First-principles data

transition-state theory on HSE06-D3(BJ)//r²SCAN+rVV10 run on a-SiO₂ (4.1 OH/nm²), reaction O-[C4H12NSi]* + HfCl4 → O-HfCl3* + [C4H12NSi]Cl at a full inhibitor layer of bis(dimethylamino)dimethylsilane (bound by SiMe2(NMe2)2 + H* → SiC4H12N* + C2H7N; 2.1 per nm²), 1.45 nm² supercell, gas pressure 10 Pa (remark: not checked against measurements; from a constrained structure, not a true saddle; one patch of a glass that a learned potential made; other bonds change too; the slab has a lower form; with estimated vibrations) finished: log10 of the net rate per site in s⁻¹, ignoring competing reactions (150 °C) = -4.7, log10 of the net rate per site in s⁻¹, ignoring competing reactions (250 °C) = -4.0, log10 of the net rate per site in s⁻¹, ignoring competing reactions (350 °C) = -3.5